Crystal & Symmetry & Case & Method & Remark & Electron affinity [eV] \\
\hline
(010) Ca$_{2}$PF surface & #59 & 4.2 Å film & LAK & - & 2.09 \\
(100) PbTi$_{2}$O$_{5}$ surface & #59 & 5.6 Å film & PBEsol & - & 2.75 \\
(11-20) MgCdSTe surface & #160 & 10.8 Å film & PBEsol & - & 3.91 \\
(001) CrSbSe surface & #198 & 12.6 Å film & PBEsol & - & 4.60 \\
(100) SrTe$_{2}$ surface & #140 & 6.9 Å film & r²SCAN+SOC & - & 3.78 \\
(11-20) AlBNP surface & #156 & 6.3 Å film & TPSS & - & 3.30 \\
NiO$_{2}$ & - & N incorporated on the O sublattice ($\mathrm{N_{O}}$) in a sheet, 1 in 24 & HISS & doubtful: the cell isn't fully relaxed & 7.25 \\
(010) double perovskite Ca$_{2}$FeOsO$_{6}$ surface & - & 11.0 Å film & r2SCAN & doubtful: the run may have ended in a false, metastable or unconverged electronic or spin state & 4.69 \\
(010) Ga$_{3}$BNAs$_{3}$ surface & #8 & 7.3 Å film & r2SCAN & - & 3.94 \\
ScCuOS & P4/nmm & (100) surface, 14.4 Å film & OFR2 & doubtful: the cells may differ in a second way, such as a distortion that only some of them made, so their differences needn't come from the stated change & 2.36 \\
HgZnS2 & Cm & (010) surface, 7.9 Å film & HSE06 & - & 4.11 \\
(11-20) La$_{2}$RuAlO$_{6}$ surface & #148 & 8.3 Å film & r2SCAN & - & 3.89 \\
(101) ScTe$_{4}$ surface & #124 & 9.7 Å film & PBEsol & - & 4.68 \\
(010) Na$_{2}$CN$_{2}$ surface & #12 & 14.8 Å film & HSE06 & - & 1.15 \\
(100) SrCuSeF surface & #129 & 4.0 Å film & PBEsol & - & 2.95 \\
LiH$_{2}$N & - & Ni incorporated on the Li sublattice ($\mathrm{Ni_{Li}}$) in a sheet, 12.5% Ni & v2-sregTM & - & 1.82 \\